Q: What does rev-vdW-DF2 give for zinc-blende beryllium telluride?
A: The elastic modulus C33 is 96.8 GPa, the elastic modulus C44 is 49.8 GPa and the elastic modulus C66 is 49.8 GPa.